Simulation summary

[SevenNet-0 (machine-learned potential)] manganese disulphide (MnS2) in Pa-3, cubic: average volume per atom = 14.0 Å³/atom
[DFT (PBEsol)] disodium molybdate (Na2MoO4) in I41/amd, tetragonal, N_O defect, 1 in every 16 substituted: substitution energy E_sub = 5.26 eV
[HSE06@PBE] zincblende aluminium antimonide, (110) face, 19.8 Å slab: computed bandgap energy = 1.26 eV [experiment: bulk AlSb (F-43m): band gap 1.6 eV (300 K)]
[vdW-DF-cx] tantalum disulphide (TaS2) in R-3m, rhombohedral, two-dimensional (2D) nanosheet, 2-layer stack: computed bandgap energy = 0.00 eV